Nb2In5 (space group P4/mbm), (100) surface, 5.0 Å film
functional: PET-OMAD-S (machine-learned potential)
γ_surf: 1.3 J/m2